First-principles data

1. GdIrSi3 (I4mm): PBEsol E_form -0.88 eV per atom
2. cesium lead iodide dibromide (CsPbIBr2) (No. 123): r2SCAN E_form -1.50 eV per atom
3. AlMo (No. 156): PET-OMAD-S (machine-learned potential) E_form 0.04 eV per atom
4. MnCoPt3Ni3 (No. 115): PBE E_form -0.17 eV per atom
5. Ta6AlGeC4 (P-6m2): r2SCAN E_form -0.63 eV per atom
6. HfZr3Se8 (C2/m): LDA E_form -1.13 eV per atom
7. WVS3Te (No. 31): r2SCAN+rVV10 (remark: doubtful: it includes the strain energy of another functional's geometry) E_form -0.78 eV per atom
8. ThIrCd (P-62m): MACE-MPA-0 (machine-learned potential) E_form -0.60 eV per atom
9. HfTi2S5Se (P3m1): r2SCAN+rVV10 (remark: doubtful: it includes the strain energy of another functional's geometry) E_form -1.62 eV per atom
10. HgZnS2 (No. 156): PBE (remark: doubtful: it includes the strain energy of another functional's geometry) E_form -0.44 eV per atom
11. OsAl2 (No. 71): PBEsol (remark: doubtful: it includes the strain energy of another functional's geometry) E_form -0.16 eV per atom
12. TiNb2N3 (No. 12), ordered variant in C2/m: r2SCAN E_form -1.42 eV per atom